Simulation summary

* Zr migration along the Σ5 (310)[001] symmetric tilt grain boundary in fcc Cu: r2SCAN (remark: this method missed its lab check; may depend on the cell's width) migration energy of the Zr interstitial or interstitialcy along [001] 1.99 eV
* gas-phase dissociative electron attachment e⁻ + SnH3(hmds) → SnH2(hmds)⁻ + H, hmds: bis(trimethylsilyl)amido: r2SCAN-D4//ωB97X-D3(BJ) (remark: not checked against measurements) 0 K thermochemical threshold energy 0.73 eV
* reaction Sc(acac)3* → Sc(CH3C(O)CHC(CH2)O)(acac)2* + H* on Al/Sc-terminated Al3Sc(111) precovered with 10.3 Sc per nm², 2.03 nm² cell, acac: acetylacetonate: harmonic transition-state theory on optB88-vdW//rev-vdW-DF2 (remark: the same calculation in rev-vdW-DF2 missed its lab check on clean surfaces' barriers; the surface itself rearranges; it may split as it lands; may be too fast, as any rise to the separated fragments isn't counted) log10(k_f/s⁻¹) at 200 °C 7.4, log10(k_f/s⁻¹) at 300 °C 8.4, log10(k_f/s⁻¹) at 400 °C 9.1
* the gas-phase dissociation PtCl2(cod) → PtCl2 + cod, cod: 1,5-cyclooctadiene: ωB97M-V//ωB97X-D3(BJ) (remark: not checked against measurements) 0 K bond dissociation energy 3.33 eV
* a-InZnO (In:Zn = 1:5), O atom (bonded to 4 Zn at 1.94 to 2.03 Å), defect-free, melt-quenched sample 3: LAK on r2SCAN geometries (remark: such values missed their lab check; a learned potential made the glass) oxygen-17 quadrupolar coupling C_Q -2.32 MHz
* 3C polytype of SiC (F-43m) with vanadium substituting for 3.12% of the carbon at a dopant density of 1.5×10²¹ cm⁻³, periodic doping, neutral charge state, lattice vectors held at pristine r2SCAN values, 3m symmetry at the dopant, SOC off: r2SCAN (remark: not checked against measurements; its carriers are neither clearly free nor bound; the conduction band edge is ill-defined) doping-induced shift of the lowest majority-spin CBM sublevel -0.726 eV, percentage spectral weight in the lowest-lying majority-spin level of the split conduction band bottom 16 %, shift ΔE of the second-lowest CBM-derived majority-spin level upon doping -0.586 eV, SW of the second-lowest conduction-band-edge sublevel, majority spin 36 %, ΔE on doping of the third-lowest level into which the CB edge splits, majority spin 0.595 eV, percentage spectral weight of the third-lowest split CBM level, majority-spin channel 28 %
* 3R-molybdenum(IV) sulfide (space group R3m), Pt_Mo: HSE06 highest stable charge state 0.00 e
* AlN(10-10), with one NH2 on each top Al and one H on each top N, surface N atom (bonded to H and Al, and to Ta of the adsorbate; accepting an H bond from N, donating an H bond to N; level with the adsorbate-free surface's top heavy atom) beside the adsorbed product of the step N-H* + N-Ta(NH2)4* → (N)2Ta(NH2)3* + NH3 (earlier: TaCl5 binds at N-H and loses Cl as HCl, then NH3 replaces the grafted group's Cl with NH2, releasing HCl (four times)), coverage 1.08 per nm²: PBEsol ΔSCF on r2SCAN+rVV10 geometries (remark: its lab check passed, but had no case like this; one NH2 had gained or lost an atom beforehand, which the equation doesn't show; the product may have lower forms) N 1s BE (vs. E_vac of the adsorbate-free surface, one-point calibration to experiment) 400.76 eV, N 1s binding energy shift relative to the substrate peak -0.18 eV
* reaction Hf(N(CH3)2)4* → Hf(N(CH3)2)3* + N(CH3)2* on Si-terminated HfSi(210) (axes b < c < a): optB88-vdW//rev-vdW-DF2 (remark: the same calculation in rev-vdW-DF2 missed its lab check) energy barrier for the surface reaction from the adsorbed initial state 0.44 eV, transition-state energy relative to the gas-phase reactant -2.44 eV
* gas-phase dissociative electron attachment e⁻ + Y(NH2)(OEt)2 → Y(OEt)2⁻ + NH2: PBE0-D3(BJ)//ωB97X-D3(BJ) (remark: not checked against measurements) 0 K thermochemical threshold energy 3.16 eV
* Rh(111) with no preadsorbed species, band of the in-plane vibration of H bonded to three Rh (the higher in wavenumber of 2 such; 2 modes per cell) at the reacting site after the step H2 → H* + H* (H2 dissociates at a bond to H), slab model with a cell area of 1.0 nm²: PBEsol (remark: such values missed their lab check in r2SCAN+rVV10; the product may have lower forms) ω_harm (intensity-weighted mean) 847 cm^-1
* amorphous In-Zn oxide (In:Zn = 1:2), O vacancy with one H 2.4 Å away (charge 0; as H on metal; the missing O was bonded to 2 In and 1 Zn; the metals nearest to the vacant site are In at 1.8 Å, Zn at 1.8 Å, In at 2.4 Å, In at 3.1 Å and Zn at 3.7 Å): HSE06 on r2SCAN geometries (remark: not checked against measurements; a learned potential made the glass; this form is never the stable one in HSE06) standard deviation of the full EPR spectrum due to In, Ga and H hyperfine splittings 313.2 mT, standard deviation of the full EPR spectrum due to In, Ga and H hyperfine splittings excluding the largest-contributing nucleus 7.0 mT, effective fraction of the ~160-atom cell over which the spin is delocalised (participation ratio) 0.048
* shorted capacitor of polar (Pca21) ZrO2 (001) on Ti-ended TiN(111) and under Mo(110), 8 cation planes thick, rock-salt TiN and bcc Mo strained to fit the film, abrupt single-domain model, polarization counted from cubic fluorite, polarized toward the top interface: TASK on r2SCAN+rVV10 geometries (remark: not checked against measurements) through-thickness electric field in the film (positive along P, negative against it) 4.1 MV/cm
* the reaction BHF2* → BHF* + F* on Pt(111): RPBE//rev-vdW-DF2 (remark: only an estimate, as no saddle converged; further bonds break past the saddle; the top lies below the separated reactants or products) energy barrier for the surface reaction from the adsorbed initial state 1.14 eV, transition-state energy relative to the gas-phase reactant 1.19 eV
* Sr+Ta co-substituted Hf0.5Zr0.5O2 with the tetragonal P42/nmc structure (cation-site fractions: 6.25% Sr, 12.5% Ta), unstressed, disorder represented by a single Hf13Zr13Ta4Sr2O64 quasirandom cell: r2SCAN (remark: not checked against measurements; the tetragonal cell is distorted, and is tetragonal only on average) calculated E_gap (counting any defect levels) 4.00 eV
* TiN(001)/a-HfO2/TiN(001) stack, Ti atom (bonded to 5 N at 2.00 to 2.16 Å and 1 F at 2.17 Å; bonded to the added F; in the electrode's outer plane) at F on O's site (2.0 Å into the amorphous HfO2 from the electrode's outer plane) in a stack: PBEsol ΔSCF on r2SCAN geometries (remark: atoms' shifts narrowly missed their lab check; one small model of the interface; the stack has a lower, rebuilt form) Ti 2p3/2 BE (vs. E_F, calibrated to one measured line) 455.54 eV, Ti 2p core-level shift relative to the mean binding energy inside the defect-free electrode -0.08 eV, initial-state contribution to the Ti 2p core-level shift relative to the mean line position inside the electrode without the defect -0.07 eV, screening term of ΔBE(Ti 2p) vs. avg. BE inside the electrode without the defect -0.01 eV
* MoSi2 (moly disilicide) (space group I4/mmm), Mo_Si-V_Si pair: RPBE (remark: the same calculation in r2SCAN missed its lab check on diffusion in compounds; uses lower magnetic states in which it wasn't relaxed; may not be converged with the cell's size) basal-plane diffusion activation energy Q, E_f + E_m, stoichiometric composition at 300 °C 6.32 eV
* Ga3AlP4 (space group P-43m), As_Ga, ordered phase of the alloy: DD-RSH-CAM 0–0 transition energy for hole capture starting from charge state 0 1.36 eV, reorganisation energy λ for hole capture by a centre of charge 0 0.17 eV, average phonon energy for hole capture in charge state 0 40 meV, lower bound on the electron–phonon coupling strength (Huang–Rhys S) for hole capture at defect charge 0 4.3, classical barrier height E_b for nonradiative h⁺ capture at q = 0 2.05 eV, PL peak position for radiative hole capture by the 0 charge state 1.19 eV
* HCHO adsorbed on Mo(110) precovered with 1.8 CH2CHCHCH2 per nm², 1.12 nm² cell: RPBE//rev-vdW-DF2 (remark: the same calculation in rev-vdW-DF2 missed its lab check on clean surfaces; the layer has a lower arrangement that the search missed) energy of adsorption (negative = exothermic) -1.59 eV, adsorption energy difference from the bare surface (positive if weaker) -0.02 eV
* nitrided SiO2 film on a 4H-SiC(11-20) substrate, C atom (bonded to 1 C at 1.65 Å and 3 Si at 1.92 to 1.94 Å; bonded to the added C; 7.0 Å into the 4H-SiC from the other interface) at C on Si's site (charge 0; 6.8 Å into the 4H-SiC from the interface) in a stack: HSE06 (remark: one small model of the interface) ground-state intrinsic atomic orbital charge q_IAO of C -0.76 e
* formation of cyclo[CCHCHCHCH]* and H* from a chemisorbed Cp ligand on Ir(100): rev-vdW-DF2 (remark: this method missed its lab check) energy barrier for the surface reaction from the adsorbed initial state 1.29 eV
* β-Ga2O3 (010) surface without adsorbates, surface Ga atom (bonded to 3 O, and to F of the adsorbate; 0.2 Å below the adsorbate-free surface's top heavy atom; one of 2 alike) beside reacted MoF6 (split into F4Mo (on Ga and O) and 2 × F (on Ga)), adsorbed at an areal density of 0.73/nm²: PBEsol ΔSCF on r2SCAN+rVV10 geometries (remark: its lab check passed, but had no case like this; the surface is metastable, as it has a lower form; other products may be lower) Ga 2p3/2 binding energy shift relative to the substrate peak 0.27 eV
* transition state 4 for HF-mediated Si-N bond scission in Si(NH2)2(OH)-NHSiH3, a cluster model of SiN_x, in aqueous solution, 2 further explicit waters, etchant at 1 mol/L, associative path; at this point: Si-F forms: B3LYP-D4/C-PCM Si(central)–N(leaving) bond length 1.725 Å, imaginary frequency magnitude 125 cm^-1, length of the partially formed Si-F bond 2.641 Å, entering group–reaction centre–leaving group angle 174 degrees
* overall reaction ScI3(g) + (5/2) SiH3Cl(g) = ScSi(s) + (3/2) SiI2(g) + (5/2) H2(g) + (5/2) HCl(g): ωB97M-V with measured sublimation enthalpies and rev-vdW-DF2's formation energy of the solid (remark: this method missed its lab check) ΔH(298 K) of reaction 3.91 eV